First-principles data

amorphous ternary oxide containing indium and zinc in a mole ratio of 1 to 2, In atom (neighbours O at 2.03, 2.06, 2.10, 2.17 and 2.36 Å; nearest metal Zn at 3.00 Å; 1.95 Å from the defect) at an O vacancy (charge +2; the missing O was bonded to 2 In and 2 Zn; nearest metals Zn at 1.9 Å, In at 1.9 Å, Zn at 2.0 Å, In at 2.5 Å and Zn at 3.0 Å) / r²SCAN (remark: not checked against measurements; a learned potential made the glass; without the cell's charged background, about 0.2 eV higher per unit of positive charge; with the core hole its sign may differ) / initial-state chemical shift of the In 1s binding energy from its mean in the defect-free film: 0.26 eV / initial-state contribution to the In 1s binding energy shift, referenced to the same atom with no defect present: 0.58 eV
a-InGaZnO (In:Ga:Zn = 3:1:1), In atom (neighbours O at 2.00, 2.03, 2.05 and 2.12 Å; nearest metal Ga at 3.13 Å; 2.39 Å from the defect) at an O vacancy (charge +2; the missing O was bonded to 3 In and 1 Zn; nearest metals Zn at 2.1 Å, In at 2.3 Å, In at 2.4 Å, In at 2.6 Å and Ga at 3.8 Å) / r²SCAN (remark: not checked against measurements; a learned potential made the glass; without the cell's charged background, about 0.2 eV higher per unit of positive charge; with the core hole its sign may differ) / initial-state chemical shift of the In 1s binding energy from its mean in the defect-free film: 0.83 eV / initial-state contribution to the In 1s binding energy shift, referenced to the same atom with no defect present: 0.66 eV
a-InGaZnO (In:Ga:Zn = 3:2:1), In atom (bonded to 5 O; to 6 O without the defect; 2.38 Å from the defect) at an O vacancy holding one H (charge -1; as H on metal; the missing O was bonded to 1 In, 1 Ga and 2 Zn; nearest metals Ga at 1.8 Å, Zn at 1.8 Å, In at 2.4 Å, Zn at 2.4 Å and Ga at 2.6 Å) / r²SCAN (remark: not checked against measurements; a learned potential made the glass; it may ionize in a larger cell; metals trap two of the electrons, and in HSE06 such forms are almost never as stable as charge +1; without the cell's charged background, about 0.2 eV higher per unit of positive charge; with the core hole its sign may differ) / initial-state chemical shift of the In 1s binding energy from its mean in the defect-free film: 0.10 eV / initial-state contribution to the In 1s binding energy shift, referenced to the same atom with no defect present: 0.40 eV
amorphous In-Ga-Zn oxide (In:Ga:Zn = 4:1:1), In atom (bonded to 5 O; 3.17 Å from the defect) at an O vacancy holding two H (charge 0; as two H on metals; the missing O was bonded to 4 In; nearest metals In at 2.1 Å, In at 2.2 Å, In at 2.3 Å, In at 2.4 Å and Ga at 3.2 Å) / r²SCAN (remark: not checked against measurements; a learned potential made the glass; with the core hole its sign may differ) / initial-state chemical shift of the In 1s binding energy from its mean in the defect-free film: -0.31 eV / initial-state contribution to the In 1s binding energy shift, referenced to the same atom with no defect present: 0.12 eV
amorphous ternary oxide containing indium and gallium in a mole ratio of 1 to 1, In atom (bonded to 5 O; 2.66 Å from the defect) at interstitial H (charge +1; as a hydroxyl; nearest metals Ga at 2.4 Å, In at 2.6 Å, In at 2.6 Å, In at 2.7 Å and In at 2.9 Å) / r²SCAN (remark: not checked against measurements; a learned potential made the glass; without the cell's charged background, about 0.2 eV higher per unit of positive charge; with the core hole its sign may differ) / initial-state chemical shift of the In 1s binding energy from its mean in the defect-free film: 0.10 eV / initial-state contribution to the In 1s binding energy shift, referenced to the same atom with no defect present: 0.31 eV
amorphous ternary oxide containing indium and zinc in a mole ratio of 1 to 1, In atom (bonded to 6 O; 3.84 Å from the defect) at interstitial H (charge -1; as H on metal; nearest metals Zn at 1.6 Å, In at 1.9 Å, Zn at 2.2 Å, In at 3.2 Å and In at 3.2 Å) / r²SCAN (remark: not checked against measurements; a learned potential made the glass; usually not the lowest form at this charge; without the cell's charged background, about 0.2 eV higher per unit of positive charge; with the core hole its sign may differ) / initial-state chemical shift of the In 1s binding energy from its mean in the defect-free film: -0.09 eV / initial-state contribution to the In 1s binding energy shift, referenced to the same atom with no defect present: -0.15 eV
a-InGaZnO (In:Ga:Zn = 2:1:3), In atom (with a share of the trapped electrons; neighbours O at 2.08, 2.30, 2.30, 2.37 and 2.51 Å; nearest metal In at 2.72 Å; 4.16 Å from the defect) at interstitial H (charge -1; as a hydroxyl; nearest metals Ga at 2.3 Å, Zn at 2.6 Å, Ga at 2.6 Å, In at 2.8 Å and In at 2.8 Å) / r²SCAN (remark: not checked against measurements; a learned potential made the glass; metals trap two of the electrons, and in HSE06 such forms are almost never as stable as charge +1; includes a lasting rearrangement of the glass; without the cell's charged background, about 0.2 eV higher per unit of positive charge; with the core hole its sign may differ) / initial-state chemical shift of the In 1s binding energy from its mean in the defect-free film: 0.25 eV / initial-state contribution to the In 1s binding energy shift, referenced to the same atom with no defect present: 0.17 eV
amorphous In-Ga-Zn oxide (In:Ga:Zn = 1:1:4), In atom (bonded to 6 O; 3.77 Å from the defect) at an O vacancy holding one H (charge -1; as H on metal; the missing O was bonded to 1 In and 3 Zn; nearest metals Zn at 1.7 Å, Zn at 1.9 Å, Zn at 2.0 Å, In at 2.4 Å and Zn at 3.6 Å) / r²SCAN (remark: not checked against measurements; a learned potential made the glass; it may ionize in a larger cell; metals trap two of the electrons, and in HSE06 such forms are almost never as stable as charge +1; includes a lasting rearrangement of the glass; without the cell's charged background, about 0.2 eV higher per unit of positive charge; with the core hole its sign may differ) / initial-state chemical shift of the In 1s binding energy from its mean in the defect-free film: 0.04 eV / initial-state contribution to the In 1s binding energy shift, referenced to the same atom with no defect present: -0.11 eV
a-InGaZnO (In:Ga:Zn = 1:2:1), In atom (with a share of the trapped electrons; neighbours O at 2.17, 2.26, 2.27 and 2.43 Å; nearest metal Zn at 2.80 Å; 1.64 Å from the defect) at an O vacancy (charge 0; the missing O was bonded to 1 In and 2 Zn; nearest metals Zn at 1.6 Å, In at 1.6 Å, Zn at 1.9 Å, Ga at 3.4 Å and Ga at 3.6 Å) / r²SCAN (remark: not checked against measurements; a learned potential made the glass; with the core hole its sign may differ) / initial-state chemical shift of the In 1s binding energy from its mean in the defect-free film: 0.41 eV / initial-state contribution to the In 1s binding energy shift, referenced to the same atom with no defect present: 0.10 eV
amorphous ternary oxide containing indium and gallium in a mole ratio of 3 to 1, In atom (bonded to 5 O; 3.08 Å from the defect) at interstitial H (charge -1; as a hydroxyl; nearest metals Ga at 2.3 Å, In at 2.7 Å, In at 2.8 Å, In at 2.9 Å and In at 3.1 Å) / r²SCAN (remark: not checked against measurements; a learned potential made the glass; metals trap two of the electrons, and in HSE06 such forms are almost never as stable as charge +1; includes a lasting rearrangement of the glass; without the cell's charged background, about 0.2 eV higher per unit of positive charge; with the core hole its sign may differ) / initial-state chemical shift of the In 1s binding energy from its mean in the defect-free film: -0.12 eV / initial-state contribution to the In 1s binding energy shift, referenced to the same atom with no defect present: 0.15 eV
a-InGaZnO (In:Ga:Zn = 1:4:1), In atom (bonded to 6 O; 3.42 Å from the defect) at interstitial H (charge -1; as H on metal; nearest metals Ga at 1.6 Å, Ga at 1.6 Å, Ga at 2.5 Å, Ga at 3.1 Å and Ga at 3.3 Å) / r²SCAN (remark: not checked against measurements; a learned potential made the glass; usually not the lowest form at this charge; includes a lasting rearrangement of the glass; without the cell's charged background, about 0.2 eV higher per unit of positive charge; with the core hole its sign may differ) / initial-state chemical shift of the In 1s binding energy from its mean in the defect-free film: 0.33 eV / initial-state contribution to the In 1s binding energy shift, referenced to the same atom with no defect present: 0.03 eV
amorphous ternary oxide containing indium and zinc in a mole ratio of 2 to 1, In atom (bonded to 6 O; 3.19 Å from the defect) at interstitial H (charge -1; as H on metal; nearest metals Zn at 1.7 Å, In at 1.9 Å, In at 2.7 Å, In at 3.1 Å and In at 3.2 Å) / r²SCAN (remark: not checked against measurements; a learned potential made the glass; usually not the lowest form at this charge; without the cell's charged background, about 0.2 eV higher per unit of positive charge; with the core hole its sign may differ) / initial-state chemical shift of the In 1s binding energy from its mean in the defect-free film: -0.01 eV / initial-state contribution to the In 1s binding energy shift, referenced to the same atom with no defect present: 0.39 eV
amorphous ternary oxide containing indium and gallium in a mole ratio of 1 to 2, In atom (bonded to 6 O; to 5 O without the defect; 3.02 Å from the defect) at an O vacancy with two H 3.5 and 4.1 Å away (charge 0; as two H on metals; the missing O was bonded to 1 In and 2 Ga; the metals nearest to the vacant site are Ga at 2.0 Å, In at 2.0 Å, Ga at 2.3 Å, In at 3.0 Å and In at 3.5 Å) / r²SCAN (remark: not checked against measurements; a learned potential made the glass; with the core hole its sign may differ) / initial-state chemical shift of the In 1s binding energy from its mean in the defect-free film: -0.13 eV / initial-state contribution to the In 1s binding energy shift, referenced to the same atom with no defect present: -0.21 eV
amorphous In2O3 (a-In2O3), In atom (bonded to 6 O; 3.53 Å from the defect) at an O vacancy (charge 0; the missing O was bonded to 4 In; nearest metals In at 2.0 Å, In at 2.2 Å, In at 2.5 Å, In at 2.5 Å and In at 3.4 Å) / r²SCAN (remark: not checked against measurements; a learned potential made the glass; it may ionize in a larger cell; with the core hole its sign may differ) / initial-state chemical shift of the In 1s binding energy from its mean in the defect-free film: -0.01 eV / initial-state contribution to the In 1s binding energy shift, referenced to the same atom with no defect present: -0.04 eV
a-InGaZnO (In:Ga:Zn = 2:3:1), In atom (with a share of the trapped electrons; neighbours O at 2.17, 2.18, 2.19 and 2.20 Å; nearest metal Ga at 2.63 Å; 1.56 Å from the defect) at an O vacancy (charge 0; the missing O was bonded to 1 In, 2 Ga and 1 Zn; nearest metals In at 1.6 Å, Ga at 1.7 Å, Ga at 2.3 Å, Zn at 2.8 Å and Ga at 3.4 Å) / r²SCAN (remark: not checked against measurements; a learned potential made the glass; with the core hole its sign may differ) / initial-state chemical shift of the In 1s binding energy from its mean in the defect-free film: 0.01 eV / initial-state contribution to the In 1s binding energy shift, referenced to the same atom with no defect present: 0.25 eV
amorphous In-Zn oxide (In:Zn = 1:3), In atom (bonded to 5 O; to 6 O without the defect; 2.55 Å from the defect) at an O vacancy (charge +2; the missing O was bonded to 1 In and 3 Zn; nearest metals Zn at 2.1 Å, Zn at 2.1 Å, In at 2.5 Å, Zn at 2.8 Å and In at 3.3 Å) / r²SCAN (remark: not checked against measurements; a learned potential made the glass; without the cell's charged background, about 0.2 eV higher per unit of positive charge; with the core hole its sign may differ) / initial-state chemical shift of the In 1s binding energy from its mean in the defect-free film: 0.57 eV / initial-state contribution to the In 1s binding energy shift, referenced to the same atom with no defect present: 0.36 eV
amorphous ternary oxide containing indium and gallium in a mole ratio of 2 to 1, In atom (with a share of the trapped electrons; neighbours O at 2.14, 2.15, 2.24, 2.37 and 2.50 Å; nearest metal In at 2.77 Å; 2.98 Å from the defect) at interstitial H (charge -1; as a hydroxyl; nearest metals Ga at 2.4 Å, In at 2.7 Å, In at 2.8 Å, Ga at 2.8 Å and In at 3.0 Å) / r²SCAN (remark: not checked against measurements; a learned potential made the glass; it may ionize in a larger cell; metals trap two of the electrons, and in HSE06 such forms are almost never as stable as charge +1; without the cell's charged background, about 0.2 eV higher per unit of positive charge; with the core hole its sign may differ) / initial-state chemical shift of the In 1s binding energy from its mean in the defect-free film: 0.08 eV / initial-state contribution to the In 1s binding energy shift, referenced to the same atom with no defect present: -0.14 eV
amorphous In-Zn oxide (In:Zn = 5:1), In atom (bonded to 5 O; 2.77 Å from the defect) at two interstitial H from a split H2 (charge 0; as one H on metal and a hydroxyl; the metals nearest to either H are In at 1.8 Å, Zn at 2.3 Å, Zn at 2.4 Å, In at 2.8 Å and In at 2.8 Å) / r²SCAN (remark: not checked against measurements; a learned potential made the glass; with the core hole its sign may differ) / initial-state chemical shift of the In 1s binding energy from its mean in the defect-free film: 0.12 eV / initial-state contribution to the In 1s binding energy shift, referenced to the same atom with no defect present: 0.42 eV
a-InGaZnO (In:Ga:Zn = 5:1:3), In atom (bonded to 5 O; 2.07 Å from the defect) at an O vacancy with one H 3.7 Å away (charge +1; as H on metal; the missing O was bonded to 3 In and 1 Zn; the metals nearest to the vacant site are Zn at 1.6 Å, In at 2.1 Å, In at 2.6 Å, Zn at 3.0 Å and In at 3.0 Å) / r²SCAN (remark: not checked against measurements; a learned potential made the glass; without the cell's charged background, about 0.2 eV higher per unit of positive charge; with the core hole its sign may differ) / initial-state chemical shift of the In 1s binding energy from its mean in the defect-free film: 0.09 eV / initial-state contribution to the In 1s binding energy shift, referenced to the same atom with no defect present: 0.21 eV
amorphous ternary oxide containing indium and gallium in a mole ratio of 1 to 5, In atom (bonded to 6 O; 2.93 Å from the defect) at interstitial H (charge +1; as a hydroxyl; nearest metals Ga at 2.3 Å, In at 2.6 Å, Ga at 2.7 Å, In at 2.9 Å and In at 2.9 Å) / r²SCAN (remark: not checked against measurements; a learned potential made the glass; without the cell's charged background, about 0.2 eV higher per unit of positive charge; with the core hole its sign may differ) / initial-state chemical shift of the In 1s binding energy from its mean in the defect-free film: 0.25 eV / initial-state contribution to the In 1s binding energy shift, referenced to the same atom with no defect present: 0.36 eV
a-InGaZnO (In:Ga:Zn = 3:1:2), In atom (bonded to 6 O; 3.30 Å from the defect) at interstitial H (charge +1; as a hydroxyl; nearest metals Zn at 2.3 Å, Zn at 2.5 Å, Zn at 2.8 Å, Ga at 3.1 Å and Zn at 3.1 Å) / r²SCAN (remark: not checked against measurements; a learned potential made the glass; without the cell's charged background, about 0.2 eV higher per unit of positive charge; with the core hole its sign may differ) / initial-state chemical shift of the In 1s binding energy from its mean in the defect-free film: -0.43 eV / initial-state contribution to the In 1s binding energy shift, referenced to the same atom with no defect present: 0.04 eV
a-InGaZnO (In:Ga:Zn = 10:1:1), In atom (bonded to 6 O; 3.02 Å from the defect) at an O vacancy holding two H (charge +2; as one H on metal and a hydroxyl; the missing O was bonded to 3 In and 1 Ga; nearest metals Ga at 1.8 Å, In at 2.2 Å, In at 2.5 Å, In at 2.8 Å and In at 3.6 Å) / r²SCAN (remark: not checked against measurements; a learned potential made the glass; includes a lasting rearrangement of the glass; without the cell's charged background, about 0.2 eV higher per unit of positive charge; with the core hole its sign may differ) / initial-state chemical shift of the In 1s binding energy from its mean in the defect-free film: -0.12 eV / initial-state contribution to the In 1s binding energy shift, referenced to the same atom with no defect present: 0.30 eV
a-InGaZnO (In:Ga:Zn = 2:1:1), In atom (neighbours O at 2.10, 2.14, 2.15, 2.16 and 2.17 Å; nearest metal Zn at 3.14 Å; 3.8 Å from the defect) at interstitial H (charge +1; as a hydroxyl; nearest metals Zn at 2.5 Å, In at 2.6 Å, Zn at 2.7 Å, Ga at 2.9 Å and Zn at 2.9 Å) / r²SCAN (remark: not checked against measurements; a learned potential made the glass; includes a lasting rearrangement of the glass; without the cell's charged background, about 0.2 eV higher per unit of positive charge; with the core hole its sign may differ) / initial-state chemical shift of the In 1s binding energy from its mean in the defect-free film: 0.11 eV / initial-state contribution to the In 1s binding energy shift, referenced to the same atom with no defect present: 0.17 eV
a-InGaZnO (In:Ga:Zn = 2:1:2), In atom (bonded to 6 O; 2.76 Å from the defect) at interstitial H (charge -1; as a hydroxyl; nearest metals In at 2.6 Å, Zn at 2.6 Å, Zn at 2.6 Å, In at 2.7 Å and In at 2.8 Å) / r²SCAN (remark: not checked against measurements; a learned potential made the glass; it may ionize in a larger cell; metals trap two of the electrons, and in HSE06 such forms are almost never as stable as charge +1; without the cell's charged background, about 0.2 eV higher per unit of positive charge; with the core hole its sign may differ) / initial-state chemical shift of the In 1s binding energy from its mean in the defect-free film: 0.37 eV / initial-state contribution to the In 1s binding energy shift, referenced to the same atom with no defect present: -0.05 eV